{"compound": "otherwise clean silicon (001)-(2×1) surface", "system": "reaction SnH2* → Sn* + H2(g) (elimination from an adsorbed fragment; the group's H leaves with one of its own H atoms) bridging the two atoms of one dimer (Si and Si), 2.36 nm² surface cell", "method": "r2SCAN+rVV10", "remark": "not checked against measurements", "energy of reaction to the separated products [eV]": 0.18}
{"compound": "(110) face of GaP, otherwise bare", "system": "reaction Cl* + H* → HCl(g) (recombinative desorption) at two bonded surface atoms (Ga-Cl and P-H), 1.25 nm² supercell", "method": "HSE06-D3(BJ)//r2SCAN+rVV10", "remark": "not checked against measurements", "ΔE_rxn (to separated products) [eV]": 1.62, "ΔE_rxn to the adsorbed products, prior to product desorption [eV]": 1.23, "E_des of the gas-phase product [eV]": 0.39}
{"compound": "the reaction Hf(CH2)(CH3)Cp2* → Hf(CH3)Cp2* + CH2* on Hf/N-terminated HfN(100)", "method": "r2SCAN+rVV10//rev-vdW-DF2", "remark": "this method puts whole depositions too far uphill", "ΔE_r (each adsorbed species calculated separately) [eV]": 0.13}
{"compound": "the reaction cyclo[CCCHCHCH]* → CCHCHCHC* on Ir(100)", "method": "RPBE//rev-vdW-DF2", "remark": "not checked against measurements", "ΔE_r (each adsorbed species calculated separately) [eV]": -0.27}